According to RPBE on r2SCAN geometries, Bi dissolved in hexagonal titanium silicide (Ti5Si3) (P63/mcm, hexagonal) (rich limits from the elemental reference phases or the onset of spontaneous vacancy formation, neglecting secondary compound phases) (remark: the same calculation in r2SCAN missed its lab check) has an equilibrium activation energy Q for diffusion via Ti vacancies in the Ti-rich limit, measured from its lowest-energy site of 7.59 eV and a Si-rich equilibrium activation enthalpy of diffusion via V_Ti, with its most stable site as the zero of energy of 3.37 eV. At the transition-state theory on rev-vdW-DF2//r2SCAN+rVV10 level, the etch step (*Ge)GeH2Cl + H(g) → *Ge• + GeH3Cl(g) (H• breaking the last Ge-Ge back bond) on Ge(111) with one H bonded to every outermost Ge atom (A = 1.25 nm² per surface cell) (remark: r2SCAN+rVV10 missed its lab check on barriers; semilocal DFT tends to lower or remove radicals' barriers) shows a log10 r (r in s⁻¹ per free site) from the gas phase at 1 Torr, 25 °C of 5.5, a log10 r (r in s⁻¹ per free site) from the gas phase at 1 Torr, 250 °C of 5.4 and a log10 r (r in s⁻¹ per free site) from the gas phase at 1 Torr, 600 °C of 5.3. At the r2SCAN on HSE06 geometries level, a complex of a H interstitial defect and a substitutional Al impurity at the Ti site in antiferrodistortive SrTiO3 (charge +1, spin 1/2, about C1 symmetry, nucleus: O with 2 Ti at 1.93 to 2.00 Å and 2 Sr at 2.65 to 2.66 Å, 2.8 Å from the atom with the most spin) (remark: some of the distortion may be the host's own; in a test radical the isotropic part was over 25% off the all-electron value) shows a ¹⁷O hyperfine coupling (Axx + Ayy + Azz)/3 of -9.57 MHz and an electron–nuclear dipolar coupling constant T for ¹⁷O (A∥ = A_iso + 2T) of -7.74 MHz. According to DD-r2SCAN, a complex of an As vacancy defect and a substitutional Zn impurity at the Ga site in zinc-blende GaAs (F-43m, cubic) (μ_tot(q = -1) = 1 μB, μ_tot(q = -2) = 0 μB) (remark: one charge is never the lowest (negative U)) has a generalized coordinate change ΔQ, charge states -1/-2 of 8.62 amu^½ Å and a maximum atomic displacement between charge states -1 and -2 of 0.77 Å.